First-principles data

CHGNet 0.3.0 (machine-learned potential) predicts that Sr2MnWO6 (P21/c) (+2.4% biaxial strain in the (100) plane) (remark: not the ground state) has an energy relative to the unstrained cell of 7.234 meV/atom and a mean in-plane stress, positive in tension of 3.572 GPa.